First-principles data

[hybrid DFT (HSE06)] ZrHfO4 (Pc, No. 7), tantalum incorporated on the hafnium sublattice next to lanthanum incorporated on the zirconium sublattice (Ta_Hf–La_Zr), polar orthorhombic phase, Hf and Zr in alternate (001) planes, charge -1, spin 1/2, about C1 symmetry, nucleus: Zr with 7 O at 2.04 to 2.26 Å, 3.45 Å from the atom with the most spin (remark: hardly checked against measurements for such a metal; the isotropic part is numerically unsure by about 3 MHz; the isotropic part lacks core polarization): isotropic ⁹¹Zr hyperfine coupling a = -6.87 MHz
[DD-PBE0 on HSE06 geometries] monoclinic ZrO2, yttrium incorporated on the zirconium sublattice next to chlorine incorporated on the oxygen sublattice (Y_Zr–Cl_O), charge -1, spin 1/2, on the O site with 3 Zr at a mean 2.09 Å, about C1 symmetry, nucleus: Zr with 7 O at 2.00 to 2.34 Å, 3.29 Å from the atom with the most spin (remark: hardly checked against measurements for such a metal; much of the isotropic part may be the PAW potential's error; the isotropic part is numerically unsure by about 3 MHz; the orbital term is left out, and may be large; the isotropic part lacks core polarization): isotropic ⁹¹Zr hyperfine coupling a = 4.47 MHz
[hybrid DFT (HSE06)] ZrSiO4 (I41/amd, No. 141), silicon vacancy (V_Si), charge 0, spin 1, about C1 symmetry, nucleus: Zr with 8 O at 1.97 to 2.37 Å, 4.27 Å from the atom with the most spin (remark: a lower, rearranged state exists; the state is in doubt; the isotropic part is numerically unsure by about 3 MHz; the isotropic part lacks core polarization): isotropic ⁹¹Zr hyperfine coupling a = -3.53 MHz